Computed values

Compound	Symmetry	System	Method	Result
Ca2CuAlO5	Ima2	absolute temperature 600 K	r²SCAN	lattice thermal conductivity along the a axis 2.0 W/m-K; b-direction phonon thermal conductivity kph 2.6 W/m-K; lattice thermal conductivity along [001] 2.8 W/m-K
Li3LaAs2	P-3m1	absolute temperature 300 K	r²SCAN	lattice thermal conductivity 3.4 W/m-K; lattice thermal conductivity κl in the absence of isotopic disorder 3.5 W/m-K; κ_lat (grain size 100 nm) 2.6 W/m-K; thermal diffusivity of the lattice 1.8 mm²/s; CV/V 1.92 MJ/(m³ K); heat-capacity-weighted anharmonic linewidth-to-frequency ratio in percent 2.9
ZnAlAsSe	R3m	absolute temperature 300 K	r²SCAN	lattice thermal conductivity along the a axis 19 W/m-K; b-direction phonon thermal conductivity kph 19 W/m-K; lattice thermal conductivity along [001] 16 W/m-K
AgMg3(CO3)4	C2	at 300 K	r²SCAN	lattice thermal conductivity 3.7 W/m-K; lattice thermal conductivity κl in the absence of isotopic disorder 3.7 W/m-K; κ_lat (grain size 100 nm) 2.9 W/m-K; thermal diffusivity of the lattice 1.5 mm²/s; CV/V 2.53 MJ/(m³ K); heat-capacity-weighted anharmonic linewidth-to-frequency ratio in percent 2.0